Computed values

compound	space group	method	cell volume per atom [Å³/atom]
SnSSe	Cm	r2SCAN+D3(BJ)	24.7